Simulation summary

Q: What does HISS+SOC give for InLiNiZr (space group P4₂22, tetragonal)?
A: The density of electronic states g(E) within roughly 0.4 eV on either side of the Fermi level is 0.313 states/eV per atom.